Calculations on Ga7As3Sb4 (Cm) with PET-OMAD-S (machine-learned potential) yield a formation enthalpy of -0.19 eV per atom. With LDA, we obtain for ScBN2 (P-6m2) a formation enthalpy of 0.07 eV per atom. Calculations on Ta3Nb5P8 (P3m1) with GGA-PBEsol yield a formation enthalpy of -1.06 eV per atom. With LDA, we obtain for ordered Hf0.2Ti0.8N (R-3m) (remark: doubtful: it includes the strain energy of another functional's geometry) a formation enthalpy of -2.16 eV per atom. Calculations on NbWSe3Te (P3m1) with rev-vdW-DF2 yield a formation enthalpy of -0.58 eV per atom. Calculations on Zn3Bi2 (Pn-3m) with GGA-PBE yield a formation enthalpy of 0.25 eV per atom. With WC, we obtain for Sr3WO6 (R-3) (remark: doubtful: it includes the strain energy of another functional's geometry) a formation enthalpy of -2.82 eV per atom. Calculations on InBP2 (P-4m2) with PET-OMAD-S (machine-learned potential) yield a formation enthalpy of 0.03 eV per atom. With r²SCAN, we obtain for WZrS2Se2 (Pm) (remark: doubtful: it includes the strain energy of another functional's geometry) a formation enthalpy of -1.00 eV per atom. With GGA-PBEsol, we obtain for Y3ScIn2N6 (Pmmm) a formation enthalpy of -1.20 eV per atom. Calculations on ordered SrZr0.5Hf0.5O3 (Pmm2) with vdW-DF-C09 (remark: doubtful: it includes the strain energy of another functional's geometry) yield a formation enthalpy of -3.65 eV per atom. Calculations on CoFe (Pm-3m) with AM05 yield a formation enthalpy of -0.03 eV per atom. With GGA-PBE, we obtain for Y3Sc4N7 (R-3m) (R-3m order with 43% unlike pairs) (remark: doubtful: it includes the strain energy of another functional's geometry) a formation enthalpy of -1.79 eV per atom. With r²SCAN, we obtain for Ni3Cu3Sn2 (Pm) (remark: doubtful: it includes the strain energy of another functional's geometry) a formation enthalpy of -0.05 eV per atom. Calculations on K3TaSb2O9 (P-3m1) with LDA yield a formation enthalpy of -2.27 eV per atom. With revPBE, we obtain for PbAl2HfO6 (Imm2) (remark: doubtful: it includes the strain energy of another functional's geometry) a formation enthalpy of -2.47 eV per atom. Calculations on HfSnO4 (R-3m) with MACE-MPA-0 (machine-learned potential) yield a formation enthalpy of -2.62 eV per atom. Calculations on LiYZn6P5 (I4mm) with GGA-PBE yield a formation enthalpy of -0.28 eV per atom. With GGA-PBEsol, we obtain for Rb2Y2S3O (Pm) a formation enthalpy of -2.08 eV per atom. Calculations on Ru2PtCoSi4 (Pm) with MACE-MPA-0 (machine-learned potential) yield a formation enthalpy of -0.63 eV per atom. With r²SCAN, we obtain for SnMoSe4 (P2/m) (remark: doubtful: it includes the strain energy of another functional's geometry) a formation enthalpy of -0.38 eV per atom. Calculations on ZnNiPCl (I-4m2) with RPBE yield a formation enthalpy of -0.21 eV per atom. With r2SCAN+rVV10, we obtain for pyrochlore Lu2Ge2O7 (Fd-3m) a formation enthalpy of -2.92 eV per atom. With LDA, we obtain for Mo2PtNi (Pmmm) a formation enthalpy of -0.18 eV per atom.